DFT results

With DD-r²SCAN, we obtain for a carbon atom occupying an aluminum lattice site in sapphire (Al2O3) (in its lowest form at each charge) (remark: not checked against measurements) a lowest principal value of the elastic dipole (positive if it expands the crystal) (charge -1, Fermi level at the valence band top) of 1.1 eV, a middle principal value of the elastic dipole (positive if it expands the crystal) (charge -1, Fermi level at the valence band top) of 3.4 eV and a highest principal value of the elastic dipole (positive if it expands the crystal) (charge -1, Fermi level at the valence band top) of 3.4 eV.
With hybrid DFT (HSE06), we obtain for B on Si's site next to interstitial H in 3C-SiC [F-43m] (in its lowest form at each charge) (remark: not checked against measurements) a lowest principal value of the elastic dipole (positive if it expands the crystal) (charge 0) of -8.2 eV, a middle principal value of the elastic dipole (positive if it expands the crystal) (charge 0) of -8.2 eV and a highest principal value of the elastic dipole (positive if it expands the crystal) (charge 0) of 10.4 eV.